compound  symmetry  system  method  remark  result
wurtzite AlN doped with Si (6.25% of cation sites), charge-compensated by cation vacancies (2.08% of cation sites)  -  (0001) film at +2% biaxial strain, one quasi-random Al44Si3N48 cell, lowest unconstrained path found for polarization reversal in 48 formula units  HSE06 on r2SCAN+rVV10 geometries  -  calculated band gap (at the transition state) 3.98 eV
boron arsenide  F-43m, cubic  Cd_B at the B core of the 30° Shockley partial dislocation, Burgers vector 1/6⟨112⟩, line along ⟨110⟩, glide plane (111), core structure: glide set, with its core atoms paired along the line, one defect per 13.5 Å of line  HSE06 on r2SCAN geometries  the same calculation in r2SCAN missed its lab check in Si; includes the potential of a charged line, which depends on the cell  defect–dislocation interaction energy, attraction counted as positive, Fermi energy 0.12 eV above the valence band edge 1.62 eV; defect–dislocation interaction energy, attraction counted as positive, Fermi energy 1.16 eV above the valence band edge 1.03 eV
HfO2(001) (monoclinic, hydroxylated, bridging OH at 7.6 nm⁻²)  -  surface Hf atom (bonded to 6 O, and to N of the adsorbate; 1.1 Å below the adsorbate-free surface's top heavy atom) beside the adsorbed product of the step O-Hf(C5H5)(NMe2)2* + H2O → O-Hf(C5H5)(NMe2)(OH)* + HNMe2 (earlier: HfCp(NMe2)3 binds at O-H and loses NMe2 as HNMe2), coverage 0.95 per nm²  r2SCAN ΔSCF on r2SCAN+rVV10 geometries  its lab check passed, but had no case like this; its calibration, in a metal, may not carry over; the product may have lower forms; less sure for a transition metal in a compound  Hf 4f7/2 core-level binding energy (CLBE, from the surface's pre-adsorption vacuum level, aligned to one measured peak) 21.53 eV
the aqueous cleavage of the Ge-Ge bond of Ge(GeH3)3-GeH3 (a cluster model of germanium) by F⁻ with NH4⁺  -  3 further explicit waters, etchant at 1 mol/L, its parts already together, direct path with no adduct  ωB97M-V/C-PCM//B3LYP-D4  this method missed its lab check  ΔG_RC relative to isolated reactants (T = 25 °C) 52.1 kJ mol⁻¹; ΔG of the intermediate vs. separated reactants (bond broken, new group bound to the center, 25 °C) 148.3 kJ mol⁻¹; G_rel of the 2nd TS (H transfer, 25 °C, reference: reactants at infinite separation) 176.1 kJ mol⁻¹; ΔG(separated reactants → product complex) at 25 °C 86.0 kJ mol⁻¹
In-Ga-Zn oxide (amorphous, 3:1:1 metal atomic ratio)  -  O atom (bonded to 2 In and 1 Ga; 2.86 Å from the defect) at an O vacancy (charge +2; the missing O was bonded to 3 In and 1 Zn; nearest metals Zn at 2.1 Å, In at 2.3 Å, In at 2.4 Å, In at 2.6 Å and Ga at 3.8 Å)  HSE06 on r2SCAN geometries  such values missed their lab check; a learned potential made the glass  electric quadrupole coupling constant C_Q of the O-17 nucleus 6.72 MHz
third saddle point along the reaction coordinate for Mo–O cleavage by HF2⁻ in water (MoO3 modeled as a MoO2(OH)-OMoO2OH cluster)  -  3 further explicit waters, etchant at 1 mol/L, a path on which the metal first binds the new group; at this point: Mo-O breaks  B3LYP-D4/C-PCM  -  interatomic distance r(Mo-O) for the bond to the departing group 3.044 Å
the reaction Cu(acac)2(g) + 2/3 CH3CH(CH3)OH(g) → Cu(s) + 2 CH3C(CH3)O(g) + 2 CH2CO(g) + C2H2(g) + 2/3 H2O(g)  -  acac: acetylacetonate  ωB97M-V with measured sublimation enthalpies  this method missed its lab check  ΔH_298K for the reaction 4.28 eV
bare Mo(110) substrate  -  ordered monolayer of C6H6O (R-OH → RO* + ½ H2, R = phenyl), 4.09 molecules per nm², 2 per cell  rev-vdW-DF2  this kind of calculation missed its lab check; such tilts were far too large; a ring has leant over, and binds through its carbons  mean tilt angle θ of the tails relative to the surface normal 50 degrees
m-zirconia  -  gallium incorporated on the zirconium sublattice, charge +2, spin 3/2, about C1 symmetry, nucleus: O with 3 Zr at 2.06 to 2.14 Å, 4.72 Å from the atom with the most spin  PBEsol on HSE06 geometries  a lower, rearranged state exists  Fermi contact hyperfine coupling a_iso of ¹⁷O -2.11 MHz; axial component of the ¹⁷O hyperfine tensor, (A∥ − A_iso)/2 -4.58 MHz; ¹⁷O NQCC -0.93 MHz; Voronoi atomic spin population ρ 0.092 electrons
a single Au adatom at a B step (with a triangular microfacet) of Ru(0001)  -  -  r2SCAN+rVV10  this method missed its lab check on barriers; the program warned about an electronic state; the slab's magnetism may be an artefact  hopping activation energy on the upper side of the step, on the terrace 0.123 eV; interlayer hopping barrier E_a, upper step edge → lower terrace 0.412 eV; ES barrier for descent by hopping, E_saddle(step) − E_saddle(terrace) 0.315 eV
In-Ga-Zn oxide (amorphous, 2:1:3 metal atomic ratio)  -  In atom (with a share of the trapped electrons; neighbours O at 2.10, 2.10 and 2.14 Å; nearest metal Zn at 2.59 Å; 3.96 Å from the defect) at interstitial H (charge -1; as a hydroxyl; nearest metals Zn at 2.6 Å, Zn at 2.6 Å, In at 2.6 Å, In at 2.8 Å and In at 2.8 Å)  HSE06 on r2SCAN geometries  such values missed their lab check, which had only other elements; a learned potential made the glass; it may ionize in a larger cell; metals trap two of the electrons, and in HSE06 such forms are almost never as stable as charge +1; includes a lasting rearrangement of the glass  indium-115 quadrupolar coupling C_Q -295 MHz; asymmetry parameter η of the electric field gradient tensor 0.79
h-BN  P63/mmc  Be on B's site next to Si on B's site, at the measured lattice, charge 0, atom: Be with 3 N at 1.54 to 1.56 Å, part of the defect  PBEsol ΔSCF on r2SCAN geometries  such values missed their lab check, which had only other elements  Be 1s core-level shift with respect to Be_B in the -1 charge state 1.18 eV